Compound; Space group; System; Method; Remark; Result; experiment
ordered Ba0.5Sr0.5Hf0.5Ti0.5O3; Pmm2; -; PBEsol; doubtful; hole mass (harmonic mean over directions) 1.279 m_e; -
WHfS2Se2; P3m1; -; rev-vdW-DF2; -; density of states within about 0.4 eV of the Fermi level 0.198 states/eV per atom; -
ordered Ge0.25Si0.75; C2/m; (100)-oriented surface, H-passivated thin film, t = 12.6 Å; AM05; -; electron affinity 3.69 eV; -
ordered Na0.75Li0.25S; P-6m2; -; PBE+D3(BJ); doubtful: it includes the strain energy of another functional's geometry; formation energy -0.98 eV per atom; -
TaMoC2; P-6m2; (11-20)-oriented surface, 8.9 Å thin film; r²SCAN; -; density of states within about 0.2 eV of the Fermi level 0.485 states/eV per atom; -
ordered In0.75Ga0.25As0.5Sb0.5; Cm; -; r²SCAN; -; "lattice constant a 14.59 Å; lattice constant b 4.401 Å; lattice constant c 7.646 Å; density 5.546 g/cm³; mean distance to the nearest neighbour 2.606 Å; β of the conventional cell 99.96 °"; -
Ta2O5; Cmmm; (010)-oriented surface, 6.6 Å thin film; HSE06@PBE; -; theoretical band gap 3.81 eV; bulk Ta2O5 (phase not stated): band gap 4.0 eV
HfSnS4; P3m1; antimony incorporated on the tin sublattice (SbSn), x_Sb = 25%; PBE+D3(BJ); doubtful; "net spin moment of the cell 0.093 μB; largest spin moment on one atom 0.014 μB"; -